DFT results

r2SCAN, with a whole hole predicts that TiN [F-43m] (element: N, hole: whole) has a first inflection point of the N K-edge with a full core hole of 397.6 eV, a position of the first N K-edge XANES peak (full core hole) of 398.6 eV, an absorption cross-section at the first N K-edge peak with a full core hole of 1.692 Mb and a photon energy of the most intense N 1s NEXAFS resonance with a full core hole of 400.2 eV.